Calculated properties

## unsupported (101) nanosheet comprising 8 cationic layers of orthorhombic Pca21-HfO2, polar axis c, with 1 H2O taken up on each face per 36 Å² cell
one-shot HSE06 on r²SCAN+rVV10 orbitals and geometries results
remark: not checked against measurements; it may have no barrier to the lower form; sensitive to the arrangement of H; only metastable
change in ionisation energy from the bare film (from the bulk band edge, mean of both faces): 0.23 eV

## vacuum-separated Hf0.5Zr0.5O2 (111) slab containing 5 cation layers and constructed from the monoclinic structure (space group P21/c), Hf and Zr in alternate planes, with 1 H2O taken up on each face per 49 Å² cell
one-shot HSE06 on r²SCAN+rVV10 orbitals and geometries results
remark: not checked against measurements; sensitive to the arrangement of H
change in ionisation energy from the bare film (from the bulk band edge, mean of both faces): -0.19 eV

## substrate-free ZrO2 film 6 cation layers thick, cut parallel to the (100) plane of the antipolar Pbca crystal, indexed on a 10.1 × 5.3 × 5.1 Å cell, with 2 NH3 taken up on each face per 27 Å² cell
one-shot HSE06 on r²SCAN+rVV10 orbitals and geometries results
remark: not checked against measurements; sensitive to the arrangement of H
change in ionisation energy from the bare film (from the bulk band edge, mean of both faces): -3.11 eV